First-principles data

trigonal TiNiB in No. 164 by RPA@r2SCAN -> ΔH$_f$ -0.46 eV atom⁻¹
rhombohedral ordered Sn$_{0.8}$Ge$_{0.2}$Te in No. 166 by r2SCAN+rVV10 (remark: doubtful: it includes the strain energy of another functional's geometry) -> ΔH$_f$ -0.22 eV atom⁻¹
hexagonal ZrVS$_2$Se$_2$ in No. 187 by HSE06+D3(BJ) -> ΔH$_f$ -1.12 eV atom⁻¹
NiAs-type chromium(II) telluride in No. 194 by vdW-DF-cx -> ΔH$_f$ 0.08 eV atom⁻¹
monoclinic W$_2$VS$_3$Se$_3$ in No. 8 by BEEF-vdW (remark: doubtful: it includes the strain energy of another functional's geometry) -> ΔH$_f$ -0.68 eV atom⁻¹
cubic Li$_2$MoS$_4$ in No. 227 by PBEsol -> ΔH$_f$ -0.76 eV atom⁻¹
RuNiAg2Al6 in Amm2 by r²SCAN -> ΔH$_f$ -0.24 eV atom⁻¹
orthorhombic BaLuCuS$_3$ in No. 63 by r²SCAN -> ΔH$_f$ -1.97 eV atom⁻¹
tetragonal Fe$_4$CoAl$_5$ in No. 123 by BEEF-vdW -> ΔH$_f$ -0.39 eV atom⁻¹
trigonal VW$_3$Se$_5$Te$_3$ in No. 156 by HSE06 (remark: doubtful: it includes the strain energy of another functional's geometry) -> ΔH$_f$ -0.27 eV atom⁻¹
rhombohedral Ti$_2$CoRuSi$_2$ in No. 160 by LDA (remark: doubtful: it includes the strain energy of another functional's geometry) -> ΔH$_f$ -0.39 eV atom⁻¹
wurtzite magnesium monosulfide in No. 186 by LDA -> ΔH$_f$ -1.52 eV atom⁻¹; vs measured: MgS (Fm-3m): formation enthalpy = -346 kJ/mol (298.15 K)
tetragonal Ba$_2$LiAg$_3$In$_4$ in No. 115 by MS-PBEl -> ΔH$_f$ -0.34 eV atom⁻¹
monoclinic Cs$_2$Se$_5$ in No. 12 by HSE06 -> ΔH$_f$ -0.65 eV atom⁻¹
hexagonal In$_2$SnN in No. 194 by PET-MAD-S 1.6 (machine-learned potential) -> ΔH$_f$ 0.21 eV atom⁻¹
rhombohedral Sr$_3$LaAg$_4$ in No. 166 by PET-OMAD-S (machine-learned potential) -> ΔH$_f$ -0.23 eV atom⁻¹
monoclinic K$_2$AgAuSe$_2$ in No. 12 by PBEsol -> ΔH$_f$ -0.65 eV atom⁻¹
orthorhombic ordered Sr$_2$InAu$_3$Sn$_{1.5}$Ge$_{2.5}$ in No. 42 by r²SCAN -> ΔH$_f$ -0.51 eV atom⁻¹
GaGeS3 in P-31m by PET-OMAD-S+D3(BJ) (machine-learned potential) -> ΔH$_f$ -0.54 eV atom⁻¹
tetragonal Y$_5$NiSe$_4$ in No. 87 by LDA (remark: doubtful: it includes the strain energy of another functional's geometry) -> ΔH$_f$ -1.58 eV atom⁻¹
tetragonal PtCu$_2$Al in No. 123 by RPA@r2SCAN -> ΔH$_f$ -0.49 eV atom⁻¹
Ga4P3Sb in I-42m by r²SCAN -> ΔH$_f$ -0.40 eV atom⁻¹
tetragonal In$_3$GaAs$_3$Bi in No. 123 by HSE06 (remark: doubtful: it includes the strain energy of another functional's geometry) -> ΔH$_f$ 0.05 eV atom⁻¹
cubic Ba$_4$Pt in No. 221 by PBEsol -> ΔH$_f$ -0.35 eV atom⁻¹
Sb4SSe5 in C2/m by PBEsol -> ΔH$_f$ -0.20 eV atom⁻¹
trigonal ZrSn$_2$Te$_6$ in No. 163 by rev-vdW-DF2 -> ΔH$_f$ -0.32 eV atom⁻¹
In8Sn3 in C2/m by optB88-vdW (remark: doubtful: it includes the strain energy of another functional's geometry) -> ΔH$_f$ 0.03 eV atom⁻¹
monoclinic GaAl$_3$N$_3$Sb in No. 8 by HSE06 -> ΔH$_f$ -0.59 eV atom⁻¹
Mo2Ru in P-3m1 by rVV10 (remark: doubtful: it includes the strain energy of another functional's geometry) -> ΔH$_f$ 0.20 eV atom⁻¹
In2Ga2STe3 in P3m1 by HSE06+D3(BJ) (remark: doubtful: it includes the strain energy of another functional's geometry) -> ΔH$_f$ -0.43 eV atom⁻¹
trigonal HgMnTe$_2$ in No. 156 by HSE06 (remark: not the ground state; doubtful: it includes the strain energy of another functional's geometry) -> ΔH$_f$ -0.47 eV atom⁻¹
orthorhombic LaZnGa in No. 46 by PET-OMat-S (machine-learned potential) -> ΔH$_f$ -0.55 eV atom⁻¹